- TaRhSn [F-43m]: r²SCAN+rVV10 volume 19.3 Å³ per atom